Computed values

TASK gives oxygen vacancy (V_O) close to the interface between amorphous Al2O3 and amorphous In3GaZn2O8 (0.6 Å into the a-In3GaZn2O8 from interface 2) (remark: one site in one model; one charge is only metastable; the glass itself may hold the carrier; a lower structure may be missing; the same calculation in HSE06 missed its lab check) a transition level above valence band of amorphous In3GaZn2O8 (+2/+1) of 2.40 eV.
r2SCAN predicts that an O vacancy with 2 neighboring O replaced by 2 N, near the a-HfO2/a-In3GaZn2O8 interface (0.5 Å into the a-In3GaZn2O8 from interface 1) (remark: one site in one model; a metastable level in HSE06; the glass itself may hold the carrier; the defect moves or rebonds away from this site; a nearby site is lower; a lower state of another sort isn't counted; includes a wider rearrangement of the stack; the same calculation in HSE06 missed its lab check) has a transition level above valence band of amorphous In3GaZn2O8 (+4/+3) of 0.76 eV.